Simulation summary

Formula, Symmetry, System, Functional, Remark, Result
FeGe₂Pt, "P2₁, monoclinic", -, HSE03, "doubtful: the step to a band edge, which was taken from another method's bands, may not hold here", calculated band-gap energy 0.00 eV
CHfHgO, "P3m1, trigonal", -, MACE-MPA-0 (machine-learned potential), -, volume 16.7 Å3/atom
Ga₂InP₃, "Cm, monoclinic", uniaxial strain ∥ [100]: +1.5%, PBE, -, harmonic mean of the directional hole effective masses 0.244 m0
ordered Sn₀.₅Si₀.₅O₂, "P6̄m2, hexagonal", -, PW91, -, calculated band-gap energy 2.59 eV